We ran transition-state theory on rev-vdW-DF2//r2SCAN+rVV10 (no better than guessing on published processes) on the initial uptake of bis(ethylcyclopentadienyl)ruthenium after the inhibitor methanethiol (100 Pa; a full layer wherever it stays) on bare Cu(111) versus methylated amorphous SiO2 (a model of SiOCH), with 2.8 Si-CH3 and 1.4 OH per nm² (precursor at 10 Pa) (remark: this method missed its lab check on sticking probabilities; first steps on ideal surfaces, not a film's selectivity; one patch of a glass that a learned potential made; the limits are for a further step that takes 1 s or no time; the slab may have a lower form; this approach missed its lab check on selectivity) and found that its lower estimate of log10 of the relative uptake rate, Cu(111) vs. SiOCH, at T = 150 °C is -2.1 and its upper end of the range of log10(rate on Cu(111) / rate on SiOCH) for uptake at 150 °C is 0.8.